First-principles data

HfS2 in space group P-3m1 doped to 6.2×10²⁰ cm⁻³ with Nb on the Hf sublattice (4.17% of sites), bulk layered crystal, periodic array of neutral dopants, at the undoped r2SCAN+rVV10 lattice, a competing form, site symmetry -3m / r2SCAN+rVV10 (remark: not checked against measurements) / energy relative to the preferred form with site symmetry 2/m: 0.080 eV / average Nb nearest-neighbor distance: 2.510 Å / displacement of the Nb atom from its ideal lattice site: 0.00 Å / magnetic moment per dopant atom: 1 μB